* tetragonal VNi12Sb3 (P4/mmm, No. 123): DFT (r2SCAN) formation enthalpy -0.1 eV/atom
* tetragonal NiIn3 (P42/mnm, No. 136): vdW-DF-cx (remark: doubtful: it includes the strain energy of another functional's geometry) formation enthalpy 0.0 eV/atom